Compound & Space group & Functional & Result \\
\hline
URhGa$_5$ & P4/mmm, #123 & PBE & heat of formation -0.44 eV atom⁻¹ \\
Mn4FeIr & P4/mmm & r2SCAN & heat of formation -0.17 eV atom⁻¹ \\
monoclinic HgTlO$_2$Cl & C2/m & HSE06 & calculated band gap 1.04 eV \\
LaY2Ge6 & P42/nmc & r2SCAN & magnetic moment per atom 0.00 Bohr magnetons per atom \\
Mn4O7 & P-1 & r2SCAN+U & calculated smallest valence-to-conduction band separation at the same k-point 0.16 eV \\
cubic PtCa & Pm$\bar{3}$m & r2SCAN & heat of formation -0.92 eV atom⁻¹ \\
cubic InGd$_3$ & Pm$\bar{3}$m & PBE & crystallographic density D$_x$ 8.28 g/cm^3; decomposition energy (negative if stable) -15 meV/atom; energy of cohesion 3.65 eV atom⁻¹; Fermi-level density of states 0.66 per eV per atom \\
NbRe & Fd-3m & r2SCAN & heat of formation -0.22 eV atom⁻¹ \\
tetragonal KCsTe & P4/nmm & PBE & heat of formation -1.04 eV atom⁻¹ \\
tetragonal Pt$_7$Ir$_2$Hf$_3$ & P4/mmm & r2SCAN & crystallographic density D$_x$ 19.93 g/cm^3; decomposition energy (negative if stable) 14 meV/atom; energy of cohesion 7.16 eV atom⁻¹; Fermi-level density of states 0.53 per eV per atom \\
KNiPS4 & P42/mnm & r2SCAN+rVV10 & calculated smallest valence-to-conduction band separation at the same k-point 1.22 eV \\
orthorhombic Mn$_9$ScSi$_6$ & Amm2 & r2SCAN & heat of formation -0.41 eV atom⁻¹ \\
monoclinic Ir$_2$MgLiAs & Cc & r2SCAN & G-modulus 35 GPa; Young modulus 95 GPa \\
tetragonal Be$_5$Cu$_2$Pd$_2$Fe & P4/mmm & r2SCAN & bulk modulus K 163 GPa \\
tetragonal Os$_2$Cr$_2$V & I4/mmm & PBE & atomic volume 13.1 A^3/atom \\
BaCa2Bi2 & P-3m1 & HSE06 & calculated band gap 1.64 eV \\
tetragonal Nb$_2$ZrGe$_2$ & P4/mbm & r2SCAN & heat of formation -0.63 eV atom⁻¹ \\
orthorhombic barium orthoborate (Ba$_3$(BO$_3$)$_2$) & Cmc2$_1$ & r2SCAN & crystallographic density D$_x$ 4.45 g/cm^3; decomposition energy (negative if stable) 114 meV/atom; energy of cohesion 6.14 eV atom⁻¹ \\
orthorhombic palladium(IV) fluoride (PdF$_4$) & Fdd2 & r2SCAN & crystallographic density D$_x$ 4.84 g/cm^3; energy of cohesion 2.89 eV atom⁻¹ \\
rhombohedral AcRb$_2$Se$_2$ & R$\bar{3}$m & r2SCAN+rVV10 & crystallographic density D$_x$ 4.11 g/cm^3; energy of cohesion 3.83 eV atom⁻¹; Fermi-level density of states 0.398 per eV per atom \\
orthorhombic ZrCuTlS$_3$ & Cmcm & PBE & calculated smallest valence-to-conduction band separation at the same k-point 0.65 eV \\
tetragonal Ga$_2$La$_2$SrO$_7$ & I4/mmm & r2SCANh & magnetic moment per atom 0.00 Bohr magnetons per atom \\
Gd2CICl & P3m1 & r2SCAN+rVV10 & atomic volume 25.1 A^3/atom \\
CuPO3 & R32 & PBE & crystallographic density D$_x$ 1.26 g/cm^3; decomposition energy (negative if stable) 42 meV/atom; energy of cohesion 4.81 eV atom⁻¹ \\